First-principles data

crystal	space group	system	theory	remark	result
hexagonal Ni₇Co	#187	neutral nickel-site vacancy (site 3 of 3), nickel-rich, 24 atoms/cell	r²SCAN+rVV10	doubtful: it includes the strain energy of another functional's geometry	formation enthalpy 1.57 eV
rhombohedral Al₅Ni₂Rh₂Ir	#160	(112̄0) surface, 4.2 Å thick	N12	-	E_vac − EF 4.60 eV
monoclinic ZnAuRbS₂	#12	arsenic atom occupying a sulfur lattice site, 1/12 substitution	LDA	doubtful: it includes the strain energy of another functional's geometry	substitutional energy 2.34 eV
hexagonal Ti₃Hf₃Ge₂Si	#189	(101̄0) surface, 12.1 Å thick	optB86b-vdW	doubtful: it includes the strain energy of another functional's geometry	surface formation energy 2.46 J/m^2
Y₂C	-	film, in (101̄1) orientation,, thickness ≈ 9 Å	r2SCAN	-	E_vac − EF 2.85 eV
tetragonal CdCu₂Ca₅	#140	neutral cadmium-site vacancy, 32-atom host supercell	r²SCAN+D3(BJ)-ATM+SOC	-	DOS within ~0.4 eV of EF 0.688 states/eV per atom
HfNb2VN4	P3m1	neutral N interstitial, 32-atom cell	r2SCAN	-	DOS within ~0.4 eV of EF 0.320 states/eV per atom
SnSeO5	C2/c	-	HSE06	-	strong-absorption onset (α = 10 μm⁻¹) 5.475 eV; reflectivity R(λ = 589 nm) 7.303 %; RI at 589 nm 1.741; extinction coefficient at 589 nm 0.000; RI at 193 nm 1.981; extinction coefficient at 193 nm 0.366
tetragonal ZnGeAs₂	#115	tin atom occupying a germanium lattice site, 1/8 substitution	LDA	doubtful: it includes the strain energy of another functional's geometry	substitutional energy -0.12 eV
trigonal Sn₂TaTi₃	#164	neutral tantalum-site vacancy, 54-atom host supercell	HSE06	-	DOS within ~0.4 eV of EF 0.543 states/eV per atom
tetragonal K₂Mg₂AsBi	#99	-	PBEsol	doubtful	directional harmonic mean hole mass ⟨1/mh*⟩⁻¹ 0.482 m0
orthorhombic InAlBaPo₄	#23	-	LDA	-	highest Γ-point phonon frequency of the simulation cell 276.7 1/cm
FeOCl-type ZrNCl	-	two-dimensional structure, 3-layer	r²SCAN+rVV10	-	directional harmonic mean hole mass ⟨1/mh*⟩⁻¹ 0.483 m0
Ga5NPAs3	Cm	(010) surface, 3.8 Å film	WC	doubtful: it includes the strain energy of another functional's geometry	surface formation energy 0.54 J/m^2
monoclinic ordered Cd₀.₂₅Hg₀.₇₅O	#6	-	HSE06+BSE	-	median optical transition energy 4.841 eV
rhombohedral W₂Ti₂C₃	#160	niobium atom occupying a titanium lattice site (3-fold site), 1/8 substitution	r²SCAN+rVV10+SOC	doubtful: it includes the strain energy of another functional's geometry	substitutional energy 0.31 eV